First-principles data

| crystal | symmetry | case | theory | longest distance from O to its first shell of neighbours [Å] | strain normal to the (001) plane [%] |
|---|---|---|---|---|---|
| In3Cu5O4 | No. 5 | +2% biaxial strain in the (001) plane | r2SCAN | 1.879 | -3.075 |